DFT results

We ran r²SCAN on the silver vanadium sulfide Ag3VS4 (Pmn21) and found that its average volume per atom is 22 Å³/atom.